Simulation summary

We ran PET-OMAD-S (machine-learned potential) on orthorhombic Rb₂O in No. 62 (on the lattice of K2O) and found that its VRH shear modulus G is 23.15 GPa, its Young's modulus E in the Hill approximation is 60.79 GPa, its Voigt-Reuss-Hill Poisson ratio ν_VRH is 0.313, its longitudinal sound velocity v_l (polycrystalline) is 4.017 km s⁻¹, its shear sound speed (polycrystalline) is 2.097 km s⁻¹ and its Debye temperature derived from elastic moduli is 258.8 K. When trigonal CoGe₄ in No. 152 (on the lattice of RuGe4) is calculated with r2SCAN, the average distance from each atom to its closest neighbor is 2.480 Å and the avg. NN distance at the Co site (8 neighbors) is 2.509 Å. We ran r2SCAN on Cu7Al in Fm-3m and found that its density is 8.317 g/cc, its average distance from each atom to its closest neighbor is 2.554 Å, its a-axis length is 7.223 Å and its avg. NN distance at the Cu site (12 neighbors) is 2.554 Å. When rhombohedral La₄Zn₂Al in No. 166 is calculated with LDA, the volume per atom is 27.2 Å3/atom. When FePtCu in Imm2 (spins parallel) is calculated with LDA, the density of states within about 0.4 eV of the Fermi energy is 0.687 states/eV per atom, the spin polarisation of the electronic states near the Fermi level is -42.02 % and the maximum atom-resolved spin moment is 2.735 μB. When L12-ordered CoPt₃ (+1% biaxial strain in the (110) plane) is calculated with PBEsol, the density is 18.86 g/cc, the average distance from each atom to its closest neighbor is 2.685 Å, the smallest first-neighbour distance of cobalt is 2.685 Å, the longest Co bond length in the first coordination shell is 2.733 Å and the relative change in the (110) interplanar spacing is -0.780 %. When A15 Zr₃Au in No. 223 is calculated with HSE12s, the density of states within about 0.2 eV of the Fermi energy is 0.656 states/eV per atom. When CuMoF6 in P-3 is calculated with PBEsol, the total magnetic moment per atom is 0.29 μ_B/atom. We ran PET-OMat-S (machine-learned potential) on rhombohedral MgV₂O₄ in No. 160 (remark: not the ground state) and found that its compression modulus is 160 GPa. When orthorhombic Al₄CO₄ in No. 36 (+1% uniaxial strain along [100]) is calculated with LDA, the E(ε) − E(0) is 0.789 meV/atom and the uniaxial stress σ (positive in tension) is 2.144 GPa. We ran PBEsol+DMFT on Mn3Pt4Ni in Cmmm (+1.2% uniaxial strain along [100]) and found that its maximum long-time d-shell magnetic moment in the paramagnetic phase is 3.781 μB and its maximum instantaneous local moment of a d shell is 3.912 μB. When monoclinic Na₆CdSn₂ in No. 12 (-3% biaxial strain in the (100) plane, other dimensions held) is calculated with AM05, the density of states within about 0.2 eV of the Fermi energy is 0.168 states/eV per atom.